compound  symmetry  method  result
ThB₁₂H₁₂  Cc  r²SCAN  effective hole mass parallel to a 3.9 m0; hole effective mass along [010] 5.4 m0
Ru2As3  C2/m  r²SCAN  mean imaginary part of the interband dielectric function from 800 to 2500 nm 18
cobalt carbonate (CoCO₃)  Cmcm  r2SCAN+U  electron effective mass along the b axis 9.0 m0; electron effective mass m_e* along the a direction 19 m0; electron effective mass along the c axis 34 m0
UCr₂Si₂  I4/mmm  r²SCAN  mean Bader charge on uranium atoms 1.45 e; mean Bader charge on chromium atoms 0.43 e; mean Bader charge on silicon atoms -1.15 e
C₁₄H₁₀CoN₈O₂  C2/m  HSE  calculated E_gap 3.84 eV
Ag8In2Ga3  P2/m  r²SCAN  real part ε_1 of the complex permittivity for 633 nm light -20; optical dielectric constant (imaginary part, 633 nm) 18
Y₃Sn₇  Cmmm  r²SCAN  density of states at the Fermi energy 0.33 per eV per atom
VIr7  Fm-3m  r²SCAN  bulk modulus B 356 GPa
CaGaAl  P6₃mc  r²SCAN  real part ε_1 of the complex permittivity for 633 nm light 1.1; optical dielectric constant (imaginary part, 633 nm) 49
YFe₆In₆  Immm  r²SCAN  ρλ product along the least favorable axis 24.8 ×10⁻¹⁶ Ω m²; current spin polarisation P 59 %
Ta₃NiB₃  Cmcm  r²SCAN  unscreened free-electron (Drude) plasma energy 3.64 eV; lowest unscreened intraband plasma energy over electric-field directions 3.29 eV; lowest bulk plasmon energy 22.59 eV; solar absorptivity of the opaque material 46 %; fraction of daylight transmitted by a 10-nm-thick film 24 %; hyperbolic bandwidth 0.00 eV
Cs₃Co₂Cl₈  R-3m  r2SCAN+U+rVV10  density of states at the Fermi energy 0.64 per eV per atom